Computed values

We ran GGA-PBEsol on MgSr2BN3 (P4/mmm) and found that its lowest optical phonon at the zone centre (negative if imaginary) is -186.6 cm⁻¹. We ran GGA-PBEsol on Nb4Mo intermetallic (I4/m) (ε_biax = -0.5% in the (001) plane) and found that its lowest optical phonon at the zone centre (negative if imaginary) is 166.8 cm⁻¹.